Simulation summary

* MoCrS4 (P-6m2), +1.2% biaxial strain in the (0001) plane: PBE+D3(BJ) energy relative to the unstrained cell 3.944 meV/atom, mean in-plane stress, positive in tension 3.137 GPa
* MgSn₂O₅ (Cmcm), +2% [010] uniaxial strain: MACE-MPA-0+D3(BJ) (machine-learned potential) energy relative to the unstrained cell 3.048 meV/atom, uniaxial stress, positive in tension 3.724 GPa
* AsGaSe₂Te, 2D sheet, in-plane εxx = εyy = +1.5%: DFT (LDA) energy relative to the unstrained cell 3.716 meV/atom, mean in-plane stress, positive in tension 1.543 N/m
* quartz (SiO₂) (P3₁21), (0001) in-plane biaxial strain of -0.5%: Vashishta (force field) energy relative to the unstrained cell 0.151 meV/atom, mean in-plane stress, positive in tension -0.389 GPa
* NiCo₂S₄ (Fd3̄m), -3.6% equibiaxial strain in (110), other strain components zero: DFT-PBEsol (remark: doubtful) energy relative to the unstrained cell 43.12 meV/atom
* Sn₂SiGe₃ (Imm2), +1% equibiaxial strain in (001), other strain components zero: PET-OMat-S (machine-learned potential) energy relative to the unstrained cell 1.897 meV/atom, mean in-plane stress, positive in tension 1.089 GPa
* Sr2TiSnO6 (I4/m), +1% biaxial strain in the (001) plane, other dimensions held: PET-MAD-S 1.6 (machine-learned potential) energy relative to the unstrained cell 2.867 meV/atom, mean in-plane stress, positive in tension 3.568 GPa
* MgBi₂TiO₆ (R3̄), (0001) in-plane biaxial strain of -3%: SevenNet-0+D3(BJ) (machine-learned potential) energy relative to the unstrained cell 19.72 meV/atom, mean in-plane stress, positive in tension -8.891 GPa
* PdAuSn8 (C222), +1.6% biaxial strain in the (010) plane, other dimensions held: PET-MAD-S 1.6 (machine-learned potential) energy relative to the unstrained cell 4.609 meV/atom, mean in-plane stress, positive in tension 1.788 GPa
* alpha-cristobalite GeO₂, under uniaxial strain of +1% in the [110] direction, other dimensions fixed: DFT-PBEsol energy relative to the unstrained cell -0.011 meV/atom, uniaxial stress, positive in tension 0.350 GPa
* SiCO₄ (P2), (010) in-plane biaxial strain of -1.2%: DFT-PBEsol energy relative to the unstrained cell 2.437 meV/atom, mean in-plane stress, positive in tension -3.404 GPa
* B1 PbS, (001) in-plane biaxial strain of +2.25%: MACE-MPA-0 (machine-learned potential) energy relative to the unstrained cell 9.779 meV/atom, mean in-plane stress, positive in tension 2.392 GPa
* wurtzite InSb, (0001) in-plane biaxial strain of +1.6%: DFT (r2SCAN) energy relative to the unstrained cell 5.170 meV/atom, mean in-plane stress, positive in tension 1.421 GPa
* AgI (F4̄3m), (001) in-plane biaxial strain of -3%: DFT-PBE energy relative to the unstrained cell 3.687 meV/atom, mean in-plane stress, positive in tension -0.545 GPa
* Sc₂GaN₃ (P3̄m1), (0001) in-plane biaxial strain of -1.2%: PET-MAD-S 1.6 (machine-learned potential) energy relative to the unstrained cell 5.128 meV/atom, mean in-plane stress, positive in tension -6.565 GPa
* Mg₂OsH₆ (Fm3̄m), (111) in-plane biaxial strain of -1%: SevenNet-0 (machine-learned potential) energy relative to the unstrained cell 0.688 meV/atom, mean in-plane stress, positive in tension -1.328 GPa
* ordered Ga₀.₆Al₀.₄N (I4̄m2), +2% [100] uniaxial strain: PET-MAD-S 1.6 (machine-learned potential) energy relative to the unstrained cell 3.918 meV/atom, uniaxial stress, positive in tension 5.752 GPa
* L12 Pt₃Ni (Pm3̄m), (001) in-plane biaxial strain of +0.5%: MEAM (force field) energy relative to the unstrained cell 0.606 meV/atom, mean in-plane stress, positive in tension 1.362 GPa
* MgNb₂O₆ (P4₂/mnm), (001) in-plane biaxial strain of -1.5%: MACE-MPA-0 (machine-learned potential) energy relative to the unstrained cell 4.744 meV/atom, mean in-plane stress, positive in tension -4.308 GPa
* Cd2SeTe (R3m), -1% biaxial strain in the (0001) plane: revPBE+D3(BJ) energy relative to the unstrained cell 1.372 meV/atom, mean in-plane stress, positive in tension -0.716 GPa
* ordered Ge₀.₇₅Si₀.₂₅O₂ (Immm), -1.2% [100] uniaxial strain: PET-OMat-S+D3(BJ) (machine-learned potential) energy relative to the unstrained cell 1.857 meV/atom, uniaxial stress, positive in tension -5.449 GPa
* WMoB4 (R-3m), -1.5% biaxial strain in the (10-10) plane: PET-OMAD-S (machine-learned potential) energy relative to the unstrained cell 9.013 meV/atom, mean in-plane stress, positive in tension -10.70 GPa
* ordered W₀.₅Mo₀.₅N (Pmm2), (100) in-plane biaxial strain of -1%: MACE-MPA-0 (machine-learned potential) energy relative to the unstrained cell 5.238 meV/atom, mean in-plane stress, positive in tension -8.549 GPa
* ordered CdS₀.₂Te₀.₈ (R3m), +1.6% [112̄0] uniaxial strain: Stillinger-Weber (force field) energy relative to the unstrained cell 1.505 meV/atom, uniaxial stress, positive in tension 0.944 GPa